DFT results

Compound  Symmetry  System  Functional  V/N [Å^3/atom]
PtCu  P4/mmm  external pressure of 9 GPa  PET-OMat-S (machine-learned potential)  13.2
Eu3PBi  P-6m2  -  r2SCAN  39.8